Calculations on TaW3Mo3 (space group Cm) (+1% biaxial strain in the (001) plane) with EAM (force field) yield a strain energy per atom of 4.726 meV/atom and a ⟨σ∥⟩ (tension positive) of 4.670 GPa.

With PET-OMAD-S (machine-learned potential), we obtain for 8H-SiC (space group P63mc) (+1.6% biaxial strain in the (10-10) plane) a strain energy per atom of 8.247 meV/atom and a ⟨σ∥⟩ (tension positive) of 7.835 GPa.

With PET-MAD-S 1.6 (machine-learned potential), we obtain for sillimanite (Al2SiO5) (space group Pnma) (+2% uniaxial strain along [001]) a strain energy per atom of 3.036 meV/atom and a uniaxial stress (tension positive) of 4.761 GPa.

Calculations on Ga6NP5 (space group C222) (+2.4% biaxial strain in the (001) plane) with GFN1-xTB (tight binding) yield a strain energy per atom of 7.810 meV/atom and a ⟨σ∥⟩ (tension positive) of 2.439 GPa.